Computed values

1. PbSi9 (C2, No. 5): MACE-MPA-0 (machine-learned potential) minimum optical phonon frequency ω_min at the Γ point (imaginary modes negative) -49.50 1/cm
2. In3Ga3As5Sb (Pm): SevenNet-0 (machine-learned potential) minimum optical phonon frequency ω_min at the Γ point (imaginary modes negative) 42.25 1/cm